Computed values

AuGaSSe [R3m]; PBE+D3(BJ); D_calc 7.258 g/cc; average nearest-neighbor distance 2.436 angstrom; length of lattice vector a 3.596 angstrom; unit cell dimension c 23.15 angstrom; mean bond length between the Au site and its 4 nearest neighbours 2.535 angstrom